Computed values

With HSE06 hybrid DFT, we obtain for Te substituting for P in Y6SbP2S3 (C2/m) (25% Te) a density of states within about 0.4 eV of the Fermi level of 0.289 states/eV per atom. With DFT (PBEsol), we obtain for As4La2MgPd3 (No. 115) a density of states within about 0.4 eV of the Fermi level of 0.346 states/eV per atom. With r2SCAN+SOC, we obtain for a neutral Mo-on-Ta antisite (MoTa) (site 3 of 3) in Mo3Ta5 (No. 123) (32-atom supercell) a density of states within about 0.4 eV of the Fermi level of 0.850 states/eV per atom. Calculations on substitutional Ru on the Ir site (Ru_Ir) (4-fold site) in B2Ir5Sc2V (No. 127) (1 out of 20) with r2SCAN+rVV10 yield a density of states within about 0.4 eV of the Fermi level of 0.332 states/eV per atom, a spin polarisation near the Fermi level of 51.93 % and a largest spin moment on one atom of 1.149 μB. With optB86b-vdW, we obtain for substitutional Sb on the Si site (SbSi) in CCr2La2Si2 (No. 139) (25% Sb-doped) a density of states within about 0.4 eV of the Fermi level of 1.007 states/eV per atom. Calculations on CrB-type GeSr with DFT (PBEsol) yield a density of states within about 0.4 eV of the Fermi level of 0.417 states/eV per atom. Calculations on BiPd4SbSr2 (No. 15) with r2SCAN meta-GGA yield a density of states within about 0.4 eV of the Fermi level of 0.416 states/eV per atom and an energy of mixing from SrPd2Bi and SrPd2Sb in the Pmmn structure of -0.730 meV/atom. Calculations on substitutional Ga on the Tl site (GaTl) in AgCl6CuTl2 (No. 139) (1 out of 8) with r2SCAN meta-GGA yield a density of states within about 0.4 eV of the Fermi level of 0.227 states/eV per atom. Calculations on substitutional Pb on the In site (PbIn) (next to 3 Ag and 9 In) in Ag3In4Sn (No. 156) (1 out of 16) with HSE06 hybrid DFT (remark: doubtful) yield a density of states within about 0.4 eV of the Fermi level of 0.332 states/eV per atom. With r2SCAN meta-GGA, we obtain for Al3Cu2Sc (No. 191) a density of states within about 0.4 eV of the Fermi level of 0.279 states/eV per atom. With r2SCAN meta-GGA, we obtain for GeMnNV2 (No. 140) a density of states within about 0.4 eV of the Fermi level of 0.561 states/eV per atom, a spin polarisation near the Fermi level of -26.64 % and a largest spin moment on one atom of 3.140 μB. With r2SCAN+D3(BJ), we obtain for substitutional O on the N site (ON) (site 2 of 6) in HfN6Ti4Zr (No. 156) (1 out of 24) a density of states within about 0.4 eV of the Fermi level of 0.387 states/eV per atom. With HISS, we obtain for Ag substituting for In in Ca2Zn3In (Cm) (1 in 4) a density of states within about 0.4 eV of the Fermi level of 0.396 states/eV per atom. Calculations on a neutral vacancy on the Sr sublattice (VSr) in AuF4Sr (No. 140) (24-atom supercell) with optB88-vdW yield a density of states within about 0.4 eV of the Fermi level of 0.454 states/eV per atom. With r2SCAN+D3(BJ)-ATM, we obtain for BIr2LaZn2 (No. 123) a density of states within about 0.4 eV of the Fermi level of 0.263 states/eV per atom. Calculations on substitutional Cl on the S site (ClS) (site 3 of 4) in NbS2Se2W (No. 8) (1 out of 8) with HSEsol (remark: doubtful: the average over energy may be far from the value at the Fermi level itself, and can even change the other way) yield a density of states within about 0.4 eV of the Fermi level of 0.266 states/eV per atom. With DFT (PBEsol), we obtain for a neutral vacancy on the vanadium sublattice (v_V) in C4Hf2TaV (No. 166) (32-atom supercell) a density of states within about 0.4 eV of the Fermi level of 0.318 states/eV per atom. With HISS, we obtain for Hf substituting for Ti (14-fold site) in Ti5MoBi2 (I4/mmm) (1 in 20) a density of states within about 0.4 eV of the Fermi level of 0.471 states/eV per atom. With HSE12, we obtain for a neutral O interstitial defect (O_i) in Hf2S10TaZr2 (No. 164) (45-atom supercell) a density of states within about 0.4 eV of the Fermi level of 0.157 states/eV per atom. With r2SCAN meta-GGA, we obtain for the neutral Ge self-interstitial (Ge_i) in Ge7V10 (No. 162) (34-atom supercell) a density of states within about 0.4 eV of the Fermi level of 0.750 states/eV per atom. With HISS, we obtain for a neutral vacancy on the Ir sublattice (VIr) in B4Ir4La (No. 86) (36-atom supercell) a density of states within about 0.4 eV of the Fermi level of 0.228 states/eV per atom. Calculations on a neutral vacancy on the Ni sublattice (VNi) in NbNiSi (No. 74) (36-atom supercell) with r2SCAN meta-GGA yield a density of states within about 0.4 eV of the Fermi level of 0.643 states/eV per atom. With r2SCAN+D3(BJ)-ATM, we obtain for a neutral In-on-Sn antisite in SnIn2GeP4 (Fmm2) (32-atom cell) a density of states within about 0.4 eV of the Fermi level of 0.140 states/eV per atom. Calculations on Ge3LaY (No. 15) with DFT (PBEsol) yield a density of states within about 0.4 eV of the Fermi level of 0.517 states/eV per atom. With r2SCAN+rVV10, we obtain for substitutional Sc on the Al site (ScAl) in tau-AlMn (1 out of 16) a density of states within about 0.4 eV of the Fermi level of 0.559 states/eV per atom, a spin polarisation near the Fermi level of -41.02 %, a net spin moment of the cell of 42.63 μB and a largest spin moment on one atom of 2.886 μB. With DFT (PBEsol), we obtain for a neutral Pt-on-Ga antisite in MnIrPtGa (I-4m2) (32-atom cell) a density of states within about 0.4 eV of the Fermi level of 0.415 states/eV per atom, a spin polarisation near the Fermi level of 1.30 %, a net spin moment of the cell of 1.082 μB and a largest spin moment on one atom of 3.494 μB. Calculations on Cu4KS3 (No. 123) with HSE06 hybrid DFT yield a density of states within about 0.4 eV of the Fermi level of 0.337 states/eV per atom. Calculations on substitutional Au on the Ir site (AuIr) (site 2 of 4) in InIr8La3 (No. 8) (1 out of 24) with BEEF-vdW yield a density of states within about 0.4 eV of the Fermi level of 0.874 states/eV per atom. With r2SCAN meta-GGA, we obtain for CrIr5Mo2 (No. 38) a density of states within about 0.4 eV of the Fermi level of 0.655 states/eV per atom. Calculations on La3Pt2CuIn3 (P-62m) with WC yield a density of states within about 0.4 eV of the Fermi level of 0.592 states/eV per atom. With rVV10, we obtain for As substituting for Te (site 2 of 4) in TaWS2Te2 (P3m1) (1 in 12) (remark: doubtful: the average over energy may be far from the value at the Fermi level itself, and can even change the other way) a density of states within about 0.4 eV of the Fermi level of 0.539 states/eV per atom. Calculations on a neutral vacancy on the Al sublattice (VAl) (next to 8 Cu and 4 Ti) in Al2Cu4TiZn (No. 123) (32-atom supercell) with DFT (PBEsol) yield a density of states within about 0.4 eV of the Fermi level of 0.475 states/eV per atom.